First-principles data

- CoGe (Pnma), (0 0 1) slab, slab thickness = 6.0 Å: PBEsol+DMFT long-time d-shell moment in the paramagnet (maximum over sites) 0.189 Bohr magnetons, largest instantaneous d-shell magnetic moment 1.381 Bohr magnetons, QP mass enhancement 1.391
- beta-Al₂O₅Ti (Cmcm): PBEsol+DMFT long-time d-shell moment in the paramagnet (maximum over sites) 0.030 Bohr magnetons, largest instantaneous d-shell magnetic moment 1.171 Bohr magnetons
- AuCo₂In₆Pd (Pm): PBEsol+DMFT long-time d-shell moment in the paramagnet (maximum over sites) 0.314 Bohr magnetons, largest instantaneous d-shell magnetic moment 1.439 Bohr magnetons, QP mass enhancement 1.446
- Ca₄HfN₈Nb₃ (R3̄m): PBEsol+DMFT long-time d-shell moment in the paramagnet (maximum over sites) 0.126 Bohr magnetons, largest instantaneous d-shell magnetic moment 1.550 Bohr magnetons
- Al₃Ga₄N₇ (Cm), aluminum-site manganese (site 2 of 3), 11.1% Mn doping: PBEsol+DMFT long-time d-shell moment in the paramagnet (maximum over sites) 3.823 Bohr magnetons, largest instantaneous d-shell magnetic moment 3.931 Bohr magnetons
- Co₄Ga₃Zn (R3̄m), (112̄0) slab, slab thickness = 4.0 Å: PBEsol+DMFT long-time d-shell moment in the paramagnet (maximum over sites) 0.780 Bohr magnetons, largest instantaneous d-shell magnetic moment 1.533 Bohr magnetons, QP mass enhancement 2.269
- Heusler Co₂FeGa, gallium-site silicon, site fraction 1/8: PBEsol+DMFT long-time d-shell moment in the paramagnet (maximum over sites) 2.593 Bohr magnetons, largest instantaneous d-shell magnetic moment 2.792 Bohr magnetons
- Al₂FeLa₃O₉ (P3̄m1): PBEsol+DMFT long-time d-shell moment in the paramagnet (maximum over sites) 4.645 Bohr magnetons, largest instantaneous d-shell magnetic moment 4.677 Bohr magnetons